Calculated properties

| compound | case | theory | remark | result |
|---|---|---|---|---|
| amorphous SiO2 with 4.1 OH per nm² | band of the rock of CH3 bonded to Si (the highest in wavenumber of 3 such; 2 modes per cell) at the reacting site after the step O-H* + O-SiMe2(NMe2)* → (O)2SiMe2* + HNMe2 (earlier: SiMe2(NMe2)2 binds at O-H and loses NMe2 as HNMe2), 1.5 nm² cell | PBEsol | not checked against measurements; one small patch, and a learned potential made the glass; the product may have lower forms; rough, from few k-points | IR intensity per cell summed over both in-plane directions 240 km/mol |
| bare buckled-dimer Si(100)-p(2×2) surface | band of the skeletal bend at N bonded to two C and Hf (mixed with the motion of the slab's own bonds; skeletal bend at Hf bonded to three N and two Si; 2 modes per cell) at the reacting site after the step Hf(NEtMe)4 → Hf(NEtMe)3* + NEtMe*, slab model with a cell area of 1.2 nm² | r2SCAN+rVV10 | not checked against measurements; this method's intensities are noisy on Si and Ge, and weak ones by twofold or more; the product may have lower forms | infrared band strength per cell for out-of-plane polarisation 2.2 km/mol |